Simulation summary

Calculations on RbK2AuO (P4/mmm) with DFT-PBEsol (remark: doubtful: the cell and its end members may not have kept one structure) yield an energy of mixing ΔE_mix (reference states: K3AuO and Rb3AuO, both in space group Pm-3m) of 1.233 meV/atom.